Computed values

## CoPtCu2Au7O2 [#156]
r2SCAN+rVV10 results
calculated density: 15.97 g/cc
formation energy ΔE_cp relative to the most competing phases: 70 meV/atom
cohesive energy E_c: 4.29 eV/atom
DOS at the Fermi level: 0.35 per eV per atom

## half-Heusler LiCdAs
r2SCAN+rVV10 results
calculated density: 5.29 g/cc
formation energy ΔE_cp relative to the most competing phases: -74 meV/atom
cohesive energy E_c: 2.58 eV/atom

## NaSrNiGa [#63]
r2SCAN results
calculated density: 3.37 g/cc
formation energy ΔE_cp relative to the most competing phases: 55 meV/atom
cohesive energy E_c: 2.84 eV/atom
DOS at the Fermi level: 0.79 per eV per atom

## BeNiN [P-6m2]
r2SCAN results
calculated density: 5.08 g/cc
formation energy ΔE_cp relative to the most competing phases: 207 meV/atom
cohesive energy E_c: 4.89 eV/atom
DOS at the Fermi level: 0.53 per eV per atom

## LaC6 [#194]
r2SCAN results
calculated density: 4.50 g/cc
formation energy ΔE_cp relative to the most competing phases: 13 meV/atom
cohesive energy E_c: 7.23 eV/atom
DOS at the Fermi level: 0.21 per eV per atom

## Nb2CuBe3 [#166]
r2SCAN results
calculated density: 6.36 g/cc
formation energy ΔE_cp relative to the most competing phases: 35 meV/atom
cohesive energy E_c: 4.86 eV/atom
DOS at the Fermi level: 0.66 per eV per atom

## CdSbBr2 [#164]
r2SCAN+D4 results
calculated density: 5.21 g/cc
formation energy ΔE_cp relative to the most competing phases: 22 meV/atom

## MoO3·H2O [#40]
r2SCAN+rVV10 results
calculated density: 3.56 g/cc
formation energy ΔE_cp relative to the most competing phases: 20 meV/atom
cohesive energy E_c: 4.79 eV/atom
lab value: H2MoO4 (phase not stated): density = 3.112 g/cm³

## Li3SrGeN2 [#11]
PBEsol results
calculated density: 3.85 g/cc
DOS at the Fermi level: 0.07 per eV per atom

## delafossite copper indium oxide [#166]
r2SCAN+rVV10 results
calculated density: 6.45 g/cc
formation energy ΔE_cp relative to the most competing phases: 32 meV/atom
cohesive energy E_c: 4.48 eV/atom

## Cd2OF2 [#115]
rev-vdW-DF2 results
calculated density: 6.28 g/cc
formation energy ΔE_cp relative to the most competing phases: 134 meV/atom

## MoFeP2 [#194]
r2SCAN results
calculated density: 6.62 g/cc
formation energy ΔE_cp relative to the most competing phases: 43 meV/atom
cohesive energy E_c: 4.80 eV/atom
DOS at the Fermi level: 0.32 per eV per atom